TaNi6Ga (P4/mmm) was studied in r2SCAN meta-GGA, where its net magnetization equals 0.00 Bohr magnetons per atom.